Computed values

- CuMoO4 (copper molybdate) (P4/nbm): r2SCAN meta-GGA ΔEf -1.45 eV atom⁻¹ [expt.: CuMoO4 (P-1): formation enthalpy -225 kcal/mol (298 K)]
- Na2GaI3 (C2/m), C2/m-type ordering: DFT-LDA (remark: doubtful: it includes the strain energy of another functional's geometry) ΔEf -1.18 eV atom⁻¹
- Ti5Mn4Cu (P4/mmm): r2SCAN meta-GGA ΔEf -0.09 eV atom⁻¹
- Ta2HfGe3C6 (P3m1): SCAN (remark: doubtful: it includes the strain energy of another functional's geometry) ΔEf 0.23 eV atom⁻¹
- Rb2CaMgSb2 (I4mm): r2SCAN meta-GGA ΔEf -0.85 eV atom⁻¹
- La2Sc4As2S (Cm): DFT (PBEsol) ΔEf -1.06 eV atom⁻¹
- PdCo3Ni4Ge4 (P3m1): r2SCAN meta-GGA (remark: doubtful: the cells may be in different spin or electronic states, so their differences needn't come from the stated change) ΔEf -0.09 eV atom⁻¹
- K4LiCuAsBi (Cm): r2SCAN meta-GGA ΔEf -0.49 eV atom⁻¹
- In3ScO6 (R-3): vdW-DF2 (remark: doubtful: it includes the strain energy of another functional's geometry) ΔEf -2.12 eV atom⁻¹
- Ag2CdSnS2Se2 (Ama2): WC (remark: doubtful: it includes the strain energy of another functional's geometry) ΔEf -0.22 eV atom⁻¹
- Ba2NdRuO6 (Fm-3m): DFT (PBEsol) (remark: doubtful: the run may have ended in a false, metastable or unconverged electronic or spin state) ΔEf -2.49 eV atom⁻¹
- CuAlBr4 (copper(I) tetrabromoaluminate) (I-4): LAK (remark: doubtful: it includes the strain energy of another functional's geometry) ΔEf -1.18 eV atom⁻¹
- Mg2Sc2Pt3 (R-3m): TPSS (remark: doubtful: it includes the strain energy of another functional's geometry) ΔEf -0.94 eV atom⁻¹
- Ti4WCu3 (P4/mmm): MS1 (remark: doubtful: it includes the strain energy of another functional's geometry) ΔEf -0.11 eV atom⁻¹
- HfRu2TiN2 (Pm): r2SCAN meta-GGA ΔEf -0.70 eV atom⁻¹
- Nb2SnTe6 (C2/m): TM (remark: doubtful: it includes the strain energy of another functional's geometry) ΔEf -0.32 eV atom⁻¹
- InCuSe (R-3m): DFT (PBEsol) ΔEf 0.08 eV atom⁻¹
- GaB2As3 (Imm2): r2SCAN meta-GGA ΔEf -0.10 eV atom⁻¹
- Cd4Be3S6Se (R3m): PET-MAD-S 1.6 (machine-learned potential) ΔEf -0.85 eV atom⁻¹
- Ti5NbFe6 (Immm): SevenNet-l3i5 (machine-learned potential) ΔEf -0.41 eV atom⁻¹
- Al6Sn5 (R-3c): HSE06 hybrid DFT (remark: doubtful: it includes the strain energy of another functional's geometry) ΔEf 0.12 eV atom⁻¹
- ZrPt6Ag (Cmmm), Cmmm-type ordering: r2SCAN meta-GGA ΔEf -0.56 eV atom⁻¹
- TaAu2Cu (P4/mmm): RPA@r2SCAN ΔEf -0.05 eV atom⁻¹
- Na2O (sodium oxide) (P63/mmc): PBEsol+D3(BJ) (remark: doubtful: it includes the strain energy of another functional's geometry) ΔEf -1.09 eV atom⁻¹ [expt.: Na2O (Fm-3m): formation enthalpy -414.22 kJ/mol (298.15 K)]